Simulation summary

Formula; Symmetry; Case; Theory; Remark; Result
the reaction CH2CC* + O* → CHCC* + OH* on Co(0001); -; -; rev-vdW-DF2; this method missed its lab check; activation barrier from the separately adsorbed reactants 1.28 eV
interstitially incorporated Ru in amorphous Si3N4; -; charge state +1, EF at midgap, averaged over the lowest-energy site of each cell; DD-PBE0 on r2SCAN geometries; "not checked against measurements; a learned potential made the glass; the guest binds to a flaw of the glass in some cells"; solution energy (against a free Ru atom) -3.16 eV
atomic H adsorbed on Si(111), with one F on each top Si atom; -; coverage 0.87 per nm²; HSE06-D3//r2SCAN+rVV10; "not checked against measurements; an idealized termination; a bond of the surface opens"; "adsorption energy (negative if bound) -0.87 eV; adsorption energy (against half a free H2 molecule) 1.40 eV"
3C-SiC crystal (F-43m) with 1.8×10²¹ indium atoms per cubic centimeter incorporated on 3.7% of its silicon sites; -; periodic neutral impurities, r2SCAN lattice of the undoped host, spin-orbit coupling neglected; HSE06 on r2SCAN geometries; "not checked against measurements; its carriers are neither clearly free nor bound; the valence band edge is ill-defined"; "shift on doping of the lowest level into which the valence band edge splits (minority spin) -0.268 eV; spectral weight of the lowest level into which the valence band edge splits (minority spin) 58 %; shift on doping of the second-lowest level into which the valence band edge splits (minority spin) 0.686 eV; spectral weight of the second-lowest level into which the valence band edge splits (minority spin) 38 %"
tetragonal (P42/nmc) ZrO2 with Gd on 6.25% of the cation sites and compensating vacancies on 1.56% of the O sites; -; clamped to the polar phase's (001) plane at +1% biaxial strain, in its own lowest orientation, one quasi-random Zr30Gd2O63 cell; r2SCAN+rVV10; this method missed its lab check; energy relative to the polar Pca21 film 13.9 meV per formula unit
carbon dangling bond with three silicon back bonds near the interface between SiO2 and the polar surfaces of 4H-SiC; -; 0.8 Å into the 4H-SiC from interface 2, the C face, (000-1), of 4H-SiC against SiO2, total charge 0, reaction: C-H + H′2 → C-H′ + HH′; HSE06; "one path at one site in one model; this method missed its lab check"; "forward barrier 3.62 eV; reverse barrier 3.62 eV; reaction energy (final less initial state) 0.00 eV"
hcp Zn; P63/mmc, No. 194; r2SCAN-relaxed structure; LAK + Boltzmann transport with a constant mean free path; "the same calculation in r2SCAN missed its lab check; a component's sign depends on the scattering that is assumed"; "ordinary weak-field Hall coefficient at 295 K (negative if electron-like) (field along a) 0.403 ×10⁻¹⁰ m³/C; ordinary weak-field Hall coefficient at 295 K (negative if electron-like) (field along c) 3.95 ×10⁻¹⁰ m³/C; ordinary weak-field Hall coefficient at 295 K (negative if electron-like) (averaged over directions) 1.59 ×10⁻¹⁰ m³/C"
NiAl(110) (clean surface); -; "surface Ni atom (bonded to 6 Al and 4 Ni, and to Si of the adsorbate; 0.1 Å below the adsorbate-free surface's top heavy atom; one of 2 alike) beside intact adsorbed SiF2, 1.08 nm⁻² coverage"; r2SCAN on r2SCAN+rVV10 geometries; -; "Bader charge of Ni (ground state) -1.65 e; Bader charge of Ni (with the core hole, counting its charge) -0.87 e"
α-Al2O3; -; germanium substitutional on aluminum neighboring an aluminum monovacancy (Ge_Al–V_Al), charge +1, spin 3/2, about C3 symmetry, nucleus: O with 4 Al at 1.86 to 2.04 Å, 2.28 Å from the atom with the most spin, mean of 3 alike; r2SCAN on HSE06 geometries; "a state with opposed spins is lower; the ground state is unsure; in a test radical the isotropic part was over 25% off the all-electron value"; "isotropic ¹⁷O hyperfine coupling a -13.2 MHz; axial ¹⁷O hyperfine coupling b (A∥ = a + 2b) -9.10 MHz"
wurtzite Al0.83Sc0.17N with Ga on 8.33% of the cation sites; -; stress-free, one quasi-random Al36Sc8Ga4N48 cell; r2SCAN+rVV10; -; "static permittivity perpendicular to c (at fixed strain) 8.77; static permittivity along c (at fixed strain) 10.96"
an intermediate of the gas-phase ligand exchange CrO2Cl2 + BH3 → CrH(O)2Cl + BH2Cl; -; singlet, with both the old and the new bonds; ωB97M-V//ωB97X-D3(BJ); not checked against measurements; enthalpy at 298 K relative to the separated reactants -41.3 kJ/mol
gas-phase dissociative ionization e⁻ + In(allyl)3 → In(allyl)2⁺ + allyl + 2 e⁻; -; -; ωB97M-V//ωB97X-D3(BJ); not checked against measurements; thermochemical threshold energy at 0 K 7.89 eV
zinc-blende InP; -; indium–phosphorus divacancy (V_In–V_P), charge +1, spin 1/2, about Cs symmetry, nucleus: In with 4 P at 2.52 to 2.62 Å, 6.36 Å from the atom with the most spin, mean of 2 alike; DD-PBE0 on HSE06 geometries; -; net spin on the atom (in its Voronoi cell) 0.008 electrons
bcc W(110)/C/bcc W(110) junction with 3.5 C atoms per nm²; -; bottom layer named first, in-plane close-packed directions parallel; GGA-PBEsol; "the same calculation in r2SCAN missed its lab check; an idealized interface"; work of separation (at the weakest cut) 6.27 J/m²
the reaction SiHCH3* → CH3* + SiH* on Si/Ti-terminated C54-TiSi2(131) (axes a < b < c); -; -; optB88-vdW//rev-vdW-DF2; the same calculation in rev-vdW-DF2 missed its lab check; activation barrier from the adsorbed reactant 0.76 eV
CdCl2-type NiI2; R-3m; -; rev-vdW-DF2; open d shells are described poorly without a U; shortest I-Ni distance 2.727 Å
bare Ru(0001) surface; -; "surface Ru atom (bonded to H and 9 Ru; level with the adsorbate-free surface's top heavy atom; one of 2 alike) beside reacted SiH2(NMe2)2 (split into C4H13N2Si (on Ru) and H (on Ru)), 0.99 nm⁻² coverage"; r2SCAN ΔSCF on r2SCAN+rVV10 geometries; "its lab check passed, but had no case like this; other products may be lower"; "core-level Ru 3d5/2 binding energy (from the Fermi level, calibrated to one measured line) 279.69 eV; core-level Ru 3d5/2 binding-energy shift (relative to the substrate's own line) -0.31 eV; initial-state part of the Ru 3d5/2 shift (relative to the substrate's own line) -0.24 eV; final-state (screening) part of the Ru 3d5/2 shift (relative to the substrate's own line) -0.07 eV"
wet-etch step in which aqueous F⁻ breaks the Ga-O bond of the Ga2O3 cluster model GaF2(H2O)-OGa(OH)2(H2O); -; 1 M etchant, 3 more waters treated explicitly, bond from the metal to the incoming group forms first; ωB97M-V/C-PCM//B3LYP-D4; "this method missed its lab check; the metal has fewer neighbors than in many solids, so may react far more easily than its film; the metal may hold too few waters; ωB97M-V's barriers on metals are below measured ones; forms with a further bridge, which can be much lower, were left out"; "Gibbs energy barrier at 25 °C (largest rise from the reactants or any minimum reached first) 36.4 kJ/mol; log10 of the Eyring rate per bond in s⁻¹ (25 °C, 1 mol/L of etchant) 6.4"
Ga2O3; C2/m, No. 12; prototype: β-Ga2O3, cell: b < c < a, beta = 104°, compression ∥ [100], other σij = 0; RPBE; not checked against measurements; "ideal compressive strength (first peak of the true stress) 11.0 GPa; engineering compressive strain at the peak stress 10.8 %"
an isolated pair of neutral Co and W atoms; -; lowest electronic state found, relative to the separate atoms; scalar-relativistic ωB97M-V; "not checked against measurements; lacks spin-orbit coupling, which matters here"; "interaction energy (1.6 Å apart) 3.618 eV; interaction energy (1.8 Å apart) 0.649 eV; interaction energy (2 Å apart) -0.485 eV"
C; Fd-3m; in tension along [210], other stresses relaxed; r²SCAN; past the first instability in r2SCAN; "distance between the C-C neighbours that the load stretches most (at 20% tensile strain) 1.752 Å; distance between the C-C neighbours that the load stretches most (at 22.5% tensile strain) 1.784 Å; distance between the C-C neighbours that the load stretches most (at 25% tensile strain) 1.818 Å; distance between the C-C neighbours that the load stretches most (at 27.5% tensile strain) 1.853 Å; distance between the C-C neighbours that the load stretches most (at 30% tensile strain) 1.889 Å"
tetragonal P42/nmc phase of HfO2 with La (3.12% of cation sites) and Gd (3.12% of cation sites), charge-balanced by vacancies on 1.56% of the O sublattice; -; relaxed lattice parameters and positions (zero stress), one Hf30LaGdO63 SQS, no configurational averaging; GGA-PBEsol; "the same calculation in r2SCAN+rVV10 missed its lab check; the tetragonal cell is distorted, and is tetragonal only on average"; "mean static permittivity (at fixed strain) 31.3; lowest principal static permittivity (at fixed strain) 22.9; middle principal static permittivity (at fixed strain) 34.3; highest principal static permittivity (at fixed strain) 36.7"
the reaction CH3CCCCH2* → CH3CC* + CH2C* on Al/Rh-terminated RhAl(110); -; -; harmonic transition-state theory on rev-vdW-DF2; this method missed its lab check on barriers; "log10 of the forward rate constant in s⁻¹ (200 °C) -0.5; log10 of the forward rate constant in s⁻¹ (300 °C) 2.0; log10 of the forward rate constant in s⁻¹ (400 °C) 3.7; log10 of the backward rate constant in s⁻¹ (300 °C, per site at unit coverages) 4.3"
one N atom replacing one O atom in amorphous In-Ga-Zn oxide (In:Ga:Zn atomic ratio 1:2:1); -; O site originally coordinated by two Ga at 1.85 and 1.86 Å and one In at 2.22 Å; r²SCAN; "a learned potential made the glass; not checked against measurements, and a related check on crystals missed; a single hole may be bound too weakly; one site in one model; includes a lasting rearrangement of the glass"; effective correlation energy U 0.59 eV